At the r²SCAN with a full core hole level, an O atom (neighbours In at 2.05 Å (which has 4 O), In at 2.07 Å (5 O), In at 2.12 Å (5 O); 2.22 Å from the defect) at an O vacancy (charge +2; the missing O was bonded to 2 In and 2 Ga; nearest metals In at 2.2 Å, In at 2.5 Å, Ga at 2.5 Å, Ga at 2.6 Å and In at 3.0 Å) in amorphous mixed oxide of indium, gallium and zinc in the atomic proportions 2:1:1 (1 eV smearing, energy calibration from the experimental ZnO peak position) (remark: not checked against measurements; a learned potential made the glass; includes a lasting rearrangement of the glass) shows a cross section at the 1st of 3 maxima in the O K-edge NEXAFS spectrum of 1.27 Mb, a X-ray absorption cross-section σ at the 2nd of 3 O K-edge peaks of 0.60 Mb and an O K-edge NEXAFS cross section at the 3rd of 3 maxima of 0.52 Mb. At the r²SCAN with a full core hole level, an O atom (neighbours Ga at 1.83 Å (which has 4 O), Zn at 1.97 Å (4 O), Zn at 2.03 Å (5 O)) in a-Ga-Zn-O (cation ratio Ga:Zn = 1:1) (quenched configuration 8, free of defects, after an energy-lowering rearrangement, broadening width 1 eV, measured ZnO peak used as the energy calibration standard) (remark: not checked against measurements; a learned potential made the glass) shows a cross section at the 1st of 4 maxima in the O K-edge NEXAFS spectrum of 0.97 Mb, a X-ray absorption cross-section σ at the 2nd of 4 O K-edge peaks of 0.77 Mb, an O K-edge NEXAFS cross section at the 3rd of 4 maxima of 0.75 Mb and a maximum cross-section of the 4th of 4 peaks in the O K-edge absorption spectrum of 0.67 Mb. According to r²SCAN with half a core hole, an O atom (neighbours Zn at 1.88 Å (which has 4 O), Ga at 1.88 Å (4 O), Ga at 1.90 Å (5 O); 2.03 Å from the defect) at an O vacancy (charge +2; the missing O was bonded to 1 In, 2 Ga and 1 Zn; nearest metals Ga at 1.9 Å, Zn at 2.2 Å, In at 2.3 Å, Ga at 2.4 Å and Ga at 3.5 Å) in amorphous mixed oxide of indium, gallium and zinc in the atomic proportions 1:4:1 (1 eV smearing, energy calibration from the experimental ZnO peak position) (remark: not checked against measurements; a learned potential made the glass; includes a lasting rearrangement of the glass) has a cross section at the 1st of 4 maxima in the O K-edge NEXAFS spectrum of 1.29 Mb, a X-ray absorption cross-section σ at the 2nd of 4 O K-edge peaks of 0.92 Mb, an O K-edge NEXAFS cross section at the 3rd of 4 maxima of 0.68 Mb and a maximum cross-section of the 4th of 4 peaks in the O K-edge absorption spectrum of 0.66 Mb. At the r²SCAN with a full core hole level, an O atom (neighbours Zn at 1.98 Å (which has 4 O), Zn at 2.08 Å (4 O), In at 2.14 Å (6 O), In at 2.16 Å (6 O)) in amorphous In-Ga-Zn oxide (In:Ga:Zn = 3:1:2) (defect-free, quenched sample 6, 1 eV broadening, energy scale calibrated to ZnO's measured peak) (remark: not checked against measurements; a learned potential made the glass) shows a cross section at the 1st of 3 maxima in the O K-edge NEXAFS spectrum of 0.89 Mb, a X-ray absorption cross-section σ at the 2nd of 3 O K-edge peaks of 0.95 Mb and an O K-edge NEXAFS cross section at the 3rd of 3 maxima of 0.81 Mb.